DFT results

Formula & System & Functional & Remark & Result \\
\hline
OH-covered monoclinic HfO2(-111) (2.3 terminal OH nm⁻², 2.3 bridging OH nm⁻²) & band of the bend of OH bonded to Mo (mixed with the Hf-O stretch of O bonded to Hf and Mo; one mode per cell) at the reacting site after the step O-MoO2Cl* + H2O → O-MoO2(OH)* + HCl (earlier: MoO2Cl2 binds at O-H and loses Cl as HCl), A_cell = 1.3 nm² & DFT (PBEsol) & such values missed their lab check in r2SCAN+rVV10; the product may have lower forms & harmonic normal-mode frequency 551 cm⁻¹ \\
α-cristobalite SiO2(101) with 4.9 single silanols per nm² & band of the O-H stretch of hydrogen-bonded OH bonded to Si (the lower in wavenumber of 2 such; one mode per cell) at the reacting site after the step O-SiMe3* + SiH2(NEt2)2 → O-SiH2(NEt2)* + SiMe3(NEt2) (earlier: SiMe3(NMe2) binds at O-H and loses NMe2 as HNMe2), 1.6 nm² cell & r²SCAN+rVV10 & such values missed their lab check in r2SCAN+rVV10; the product may have lower forms & harmonic normal-mode frequency 2960 cm⁻¹; ν̃_harm with H replaced by ²H 2168 cm⁻¹ \\